Simulation summary

The (11-20) face of ScNbN2 [P63/mmc, hexagonal] (thickness t = 7.6 Å) was studied in HISS (remark: doubtful: the k-points may have missed a band edge, or a crossing of bands), where its calculated band gap equals 0.2 eV. A 2D sheet of HfSe3 [P21/m, monoclinic] (1L) was studied in mBEEF, where its calculated band gap equals 0.9 eV. When bulk HfSe3 (ZrSe3 type, P21/m) is measured, the optical gap is 1.02 eV (diffuse reflectance spectroscopy). A (010) surface slab of La3Pd3Ge (~9 Å thick, indexed on the ordered crystal's axes) was studied in HSE06, where its calculated band gap equals 0.0 eV. Within HSE12, the (10-10) face of YScN2 [R-3m, rhombohedral] (thickness t = 3.8 Å) is found to have a calculated band gap of 2.6 eV. The (11-20) face of MoRuGe [P-6m2, hexagonal] (thickness t = 4.2 Å) was studied in HSEsol+SOC, where its calculated band gap equals 0.0 eV. Within HSE06, the (101) surface of Ca5Pd4Au [P4/mmm] (13.7 Å film) is found to have a calculated band gap of 0.0 eV. Within HSE06, Mg4ScZn5 [P4/mmm, tetragonal] is found to have a calculated band gap of 0.0 eV. Within r2SCAN, a (0001) surface slab of MnIr2Al4 (~13 Å thick, indexed on the ordered crystal's axes) is found to have a calculated band gap of 0.0 eV. A sheet of P2WO8 [P-3m1] (2 layers) was studied in HSE06, where its calculated band gap equals 2.9 eV. The (110) face of Ta2RuNiSn2 [I-42d, tetragonal] (thickness t = 8.6 Å) was studied in TASK (remark: doubtful: so small a gap may close between the k-points), where its calculated band gap equals 0.0 eV. Within AM05, Sr2LaMg3Pd6Hg3 [F222] is found to have a calculated band gap of 0.0 eV. Within r2SCAN, the (001) face of Zr6NbRh5 [Immm, orthorhombic] (thickness t = 20.6 Å) is found to have a calculated band gap of 0.0 eV. The (10-10) face of VRu3 [P63/mmc, hexagonal] (thickness t = 9.3 Å) was studied in r2SCAN+SOC, where its calculated band gap equals 0.0 eV. The (110) surface of BaNiSb [P213] (9.7 Å film) was studied in MS0, where its calculated band gap equals 0.0 eV. Hf3Co2Cu [P4/mmm, tetragonal] was studied in HSE06, where its calculated band gap equals 0.0 eV. Ti10PdPt [C2/m, monoclinic] was studied in HSE06, where its calculated band gap equals 0.0 eV. Within HSE06, Mg3Ir2CuIn3 [P-62m, hexagonal] is found to have a calculated band gap of 0.0 eV. A 2D sheet of SrGe2As2 [R-3m, rhombohedral] (3 monolayers) was studied in HSE06, where its calculated band gap equals 0.3 eV. The (010) surface of Mg2La3Pt2AuIn [Amm2] (19.7 Å film) was studied in AM05, where its calculated band gap equals 0.0 eV. Y3RhIn2Al3 [P-62m, hexagonal] was studied in r2SCAN+SOC, where its calculated band gap equals 0.0 eV. Within HSE06, a (11-20) film of BaMoF6 (about 11 Å thick (on the ordered crystal's own axes), with H for the outermost F) is found to have a calculated band gap of 1.2 eV. Ta2CoNi5Al4 [I4/mmm, tetragonal] was studied in N12, where its calculated band gap equals 0.0 eV. The (100) surface of Ba4Sr2Ca3 [C2/m] (9.4 Å film) was studied in MS1, where its calculated band gap equals 0.0 eV. Within HSE03, Mg3Si2 [P4/mbm, tetragonal] is found to have a calculated band gap of 0.0 eV.